PBEsol run on Mg3BeP2N6 in P1 finished: polycrystalline longitudinal sound velocity = 9.796 km s⁻¹, shear sound speed (polycrystalline) = 5.562 km s⁻¹, elastic Debye temperature θ_D = 853.3 K
PET-MAD-S 1.6 (machine-learned potential) run on TaW₂MoP₄ in Amm2, no. 38 finished: mean atomic volume = 14.8 Å³/atom
rev-vdW-DF2 run on GeP in R3m, no. 160 finished: N(E) within ~0.2 eV of E_F = 0.073 states/eV per atom
PBEsol run on YCuSe₂ in Pnma, no. 62 finished: E_form = -1.22 eV/atom
PBEsol run on TeSe₃ in R3̄c, no. 167 finished: mean atomic volume = 23.5 Å³/atom
M08-HX run on ordered In₀.₂₅Ga₀.₅Al₀.₂₅As in Pmm2, no. 25, (100)-plane biaxial strain: +0.8% finished: computed band gap = 3.64 eV
PBEsol run on ordered ScAl₀.₇₅Ga₀.₂₅ in Cm, no. 8 finished: N(E) within ~0.4 eV of E_F = 0.957 states/eV per atom, maximum zone-centre phonon frequency ω_max of the modelled cell = 350.7 1/cm
PET-OMat-S (machine-learned potential) run on ZnCd4S2Se3 in Imm2 (remark: without LO-TO splitting) finished: top zone-centre optical mode = 270 1/cm